{"formula": "amorphous In-Ga-Zn oxide (In:Ga:Zn = 1:1:2)", "case": "H atom (neighbours Zn at 1.72 Å (which has 3 O), In at 2.02 Å (5 O); nearest O at 2.49 and 2.64 Å) at an O vacancy with one H 4.3 Å away (charge -1; as H on metal; the missing O was bonded to 2 In and 2 Zn; the metals nearest to the vacant site are In at 1.7 Å, Zn at 1.9 Å, Zn at 2.0 Å, Zn at 2.6 Å and Zn at 3.3 Å)", "xc": "LAK on r²SCAN geometries", "remark": "such values missed their lab check, which had only other elements; a learned potential made the glass; it may ionize in a larger cell; metals trap two of the electrons, and in HSE06 such forms are almost never as stable as charge +1; includes a lasting rearrangement of the glass", "²H quadrupole coupling constant C_Q [MHz]": 0.058, "asymmetry parameter of the nuclear quadrupole interaction": 0.15}
{"formula": "wurtzite-type AlN with strontium substituted on 25% and germanium on 25% of the cation sites", "case": "zero stress, one Al24Sr12Ge12N48 special quasirandom structure (SQS)", "xc": "DFT (PBEsol)", "remark": "not checked against measurements", "lattice constant a [Å]": 3.346, "unit-cell parameter c [Å]": 5.256}
{"formula": "zinc-blende InP", "sg": "F-43m", "case": "Si on P's site, charge -1, Td symmetry, atom: the defect's Si, with 4 In as neighbours", "xc": "DFT (r2SCAN)", "single-atom spring constant k_max along the stiffest direction with all other atoms clamped [eV/Å²]": 11.6, "on-site force constant along the intermediate principal axis (all other atoms fixed) [eV/Å²]": 11.6, "lowest eigenvalue of the single-atom Hessian (all other atoms frozen) [eV/Å²]": 11.6}
{"formula": "a shorted capacitor of tetragonal (P42/nmc) ZrO2 (100) between RuAl(110) electrodes", "case": "8 cation planes thick, clamped to the polar phase's lattice, pseudocubic indices, fourfold axis in the plane along the polar phase's long axis, CsCl-type RuAl strained to fit the film, abrupt single-domain model, at the narrower of its two interfaces", "xc": "r²SCAN+rVV10", "remark": "not checked against measurements", "area-normalised count of contacts from film oxygen to electrode aluminum [per nm²]": 8.8, "minimum distance between O in the film and Al in the electrode [Å]": 1.81, "mean separation of film O and electrode Al atoms in contact across the interface [Å]": 1.90, "area-normalised count of contacts from film oxygen to electrode ruthenium [per nm²]": 8.8, "minimum distance between O in the film and Ru in the electrode [Å]": 2.18, "mean separation of film O and electrode Ru atoms in contact across the interface [Å]": 2.24}
{"formula": "a Si dangling bond (backed by three O) near the interface of SiO2 on Si0.5Ge0.5(001) strained to Si", "case": "3.6 Å into the amorphous SiO2 from interface 2, total charge 0, reaction: Si-H + H′2 → Si-H′ + HH′", "xc": "DFT (r2SCAN)", "remark": "one path at one site in one model; an end point may not be fully relaxed; the same calculation in HSE06 missed its lab check", "initial-state energy relative to the isolated neutral passivated site and gas-phase H2 [eV]": 0.28, "energy of the transition state with respect to a lone neutral passivated site and a free H2 molecule [eV]": 2.62}
{"formula": "oxygen vacancy near the a-HfO2/a-SiO2 interface (model 2)", "case": "1.2 Å into the amorphous SiO2 from interface 1, total charge 0, reaction: Si-Si + H2 → Si-H + H-Si", "xc": "DFT (r2SCAN)", "remark": "one path at one site in one model; an end point may not be fully relaxed; may include a change elsewhere in the stack; not checked against measurements", "forward activation energy [eV]": 2.43}
{"formula": "bilayer of GaSe-type GaInSe2 (Se-In-Ga-Se from the bottom) on GaSe-type GaInSe2 (Se-Ga-In-Se from the bottom) sliding from AbbA BaaB to AbbA CbbC stacking", "case": "stacking listed bottom to top, anions in uppercase", "xc": "r²SCAN+rVV10", "remark": "not checked against measurements; rough, as the fitted sliding curve is poor", "sliding barrier height leaving AbbA BaaB stacking [meV per unit cell]": 16.35, "sliding barrier per area (out of AbbA BaaB stacking) [meV/Å²]": 1.259, "barrier to slide out of AbbA CbbC stacking [meV per unit cell]": 12.32}
{"formula": "clean AlN(10-10)", "case": "reaction CBr4(g) → CBr3* + Br* (dissociative adsorption; CBr3 goes to the Al atom and Br to the N atom) at two bonded surface atoms (bare Al and bare N), 1.23 nm² cell", "xc": "r²SCAN+rVV10", "remark": "its k-points omit Γ, so the gap may be too wide", "vacuum-referenced highest occupied level of the unreacted slab [eV]": -5.84, "vacuum-referenced LUMO level of the slab prior to the reaction [eV]": -2.42}
{"formula": "ligand dissociation step CpAl(CH3CH(CH2)CH3) → Al(CH3CH(CH2)CH3) + Cp on RhAl(110) (Al/Rh-terminated, all species adsorbed)", "xc": "harmonic transition-state theory on r²SCAN+rVV10//rev-vdW-DF2", "remark": "the same calculation in rev-vdW-DF2 missed its lab check on barriers; an adsorbate's ring lies on the surface, and has nearly left its metal", "log10 of the forward rate constant in s⁻¹ at 200 °C": 9.9, "log10 of the forward rate constant in s⁻¹ at 300 °C": 10.5, "log10 of the forward rate constant in s⁻¹ at 400 °C": 11.0}
{"formula": "cassiterite (SnO2)", "case": "In-In pair (In_Sn–In_Sn), charge +1, spin 3/2, about C1 symmetry, nucleus: O with 1 Sn at 2.13 Å and 2 In at 2.22 to 2.29 Å, with the most spin", "xc": "DD-PBE0 on HSE06 geometries", "remark": "a lower, rearranged state exists; a state with opposed spins is lower; the ground state is unsure", "isotropic hyperfine interaction with the oxygen-17 nucleus [MHz]": -16.6, "¹⁷O dipolar hyperfine coupling T (A∥ = a_iso + 2T) [MHz]": -44.2, "quadrupolar coupling constant χ of oxygen-17 [MHz]": -14.1, "spin-up minus spin-down electron count in the atom's Voronoi cell [electrons]": 0.923}
{"formula": "germanium-doped AlP (F-43m) with a dopant concentration of 3.8×10²⁰ atoms/cm³ (1.56% of the phosphorus replaced)", "case": "neutral impurities periodically arranged on sites of 3m symmetry, undoped crystal's r2SCAN cell dimensions, no spin-orbit interaction", "xc": "TASK on r²SCAN geometries", "remark": "not checked against measurements; another form is close in energy, and other methods may prefer it; the valence band edge is ill-defined", "calculated ⟨E_IB⟩ − E_V of the lowest minority-spin gap impurity band [eV]": 0.18, "calculated onset of the lowest minority-spin impurity band in the gap relative to E_VBM [eV]": 0.01, "calculated lowest spin-minority gap impurity band, upper edge above the VBM [eV]": 0.33, "lowest in-gap impurity-band occupancy (minority spin) [%]": 100, "percentage of the lowest minority-spin impurity band in the gap residing on Ge [%]": 31, "percentage of the lowest-energy minority-spin dopant-induced gap band residing on atoms next to germanium [%]": 14}
{"formula": "aqueous Si-Cl bond hydrolysis in the halogen-etched Si model cluster Si(SiH3)3-Cl", "case": "associative pathway in pure water, 2 extra explicit H2O", "xc": "DLPNO-CCSD(T)/CBS//B3LYP-D4 plus ωB97M-V/SMD solvation", "remark": "this method missed its lab check", "ΔG‡ at 25 °C (maximum rise in G from the reactants or any prior minimum) [kJ mol⁻¹]": 48.1, "log10 of the per-bond transition state theory rate in s⁻¹ at 25 °C in pure H2O": 4.4}